DFT results

BaCd₂As₂ in P3̄m1 by r²SCAN+rVV10 → electron effective mass for density of states calculations 0.18 m_0, lightest principal electron mass 0.10 m_0, electron effective mass in the heaviest direction 0.32 m_0, energy separation to the next conduction band at the CBM 0.04 eV, hole density-of-states effective mass 0.46 m_0, smallest principal effective mass of holes 0.10 m_0
barium zinc oxide in P3₁21 by r2SCAN → electron effective mass for density of states calculations 0.40 m_0, lightest principal electron mass 0.38 m_0, electron effective mass in the heaviest direction 0.42 m_0, energy separation to the next conduction band at the CBM 1.59 eV, hole density-of-states effective mass 4.79 m_0, smallest principal effective mass of holes 3.87 m_0